Calculated properties

At the MACE-MPA-0 (machine-learned potential) level, BiSbSe₄ in Cmmm, no. 65 (remark: without LO-TO splitting) shows a highest zone-center phonon frequency of 165 cm⁻¹.
According to PBEsol, antiperovskite Y₃InC ((110) biaxial strain, ε∥ = +2.4%, ε⊥ = 0) (remark: without LO-TO splitting) has a highest zone-center phonon frequency of 316 cm⁻¹.
At the PBE level, Ge5Sn in P-62m (remark: without LO-TO splitting) shows a highest zone-center phonon frequency of 272 cm⁻¹.
According to PBE, InAlPAs in R3m, no. 160 (remark: without LO-TO splitting) has a highest zone-center phonon frequency of 370 cm⁻¹.